Simulation summary

Within r2SCAN+rVV10, a polar o-phase (Pca21) Hf₀.₅Zr₀.₅O₂ (101) film with 8 layers of metal ions and vacuum on both sides (polar axis c, Hf and Zr in alternate planes, with 1 × (3 O replaced by 2 N) on each face per 37 Å² cell, faces named by its polarization as cut) (remark: not checked against measurements; the film left that phase as it relaxed, and what it became depends on the search) is found to have a separation of cation layers 1 and 2 (layer 1 at the face with positive polarization charge) of 1.474 Å, a separation of cation layers 2 and 3 (layer 1 at the face with positive polarization charge) of 1.939 Å, a separation of cation layers 3 and 4 (layer 1 at the face with positive polarization charge) of 1.929 Å, a separation of cation layers 4 and 5 (layer 1 at the face with positive polarization charge) of 1.930 Å, a separation of cation layers 5 and 6 (layer 1 at the face with positive polarization charge) of 1.934 Å and a separation of cation layers 6 and 7 (layer 1 at the face with positive polarization charge) of 1.935 Å.

a free-standing (111) film of 6 cation layers cut from polar orthorhombic (Pca21) HfO2 (polar axis c, with 1 × (OH⁻ added on the positive face and H⁺ added on the negative face) per 45 Å² cell) was studied in r2SCAN+rVV10 (remark: not checked against measurements), where its separation of cation layers 1 and 2 (layer 1 at the face with positive polarization charge) equals 2.950 Å, its separation of cation layers 2 and 3 (layer 1 at the face with positive polarization charge) equals 2.934 Å, its separation of cation layers 3 and 4 (layer 1 at the face with positive polarization charge) equals 2.938 Å, its separation of cation layers 4 and 5 (layer 1 at the face with positive polarization charge) equals 2.944 Å and its separation of cation layers 5 and 6 (layer 1 at the face with positive polarization charge) equals 2.927 Å.

Within r2SCAN+rVV10, a free-standing (100) film of 6 cation layers cut from cubic (fluorite, Fm-3m) CeO2 (in-plane lattice relaxed, with areas as cut, bare) (remark: not checked against measurements) is found to have a cation layer 1–2 spacing (surface layer = 1, avg. of both sides) of 2.699 Å, a cation layer 2–3 spacing (surface layer = 1, avg. of both sides) of 2.753 Å and a cation layer 3–4 spacing (surface layer = 1, avg. of both sides) of 2.704 Å.

a free-standing (0001) film of 6 cation layers cut from wurtzite (P63mc) ZnO (2×2 cell, with 3 × (OH⁻ added on the positive face and H⁺ added on the negative face) per 36 Å² cell) was studied in r2SCAN+rVV10 (remark: not checked against measurements), where its separation of cation layers 1 and 2 (layer 1 at the face with positive polarization charge) equals 2.724 Å, its separation of cation layers 2 and 3 (layer 1 at the face with positive polarization charge) equals 2.643 Å, its separation of cation layers 3 and 4 (layer 1 at the face with positive polarization charge) equals 2.642 Å, its separation of cation layers 4 and 5 (layer 1 at the face with positive polarization charge) equals 2.642 Å and its separation of cation layers 5 and 6 (layer 1 at the face with positive polarization charge) equals 2.646 Å.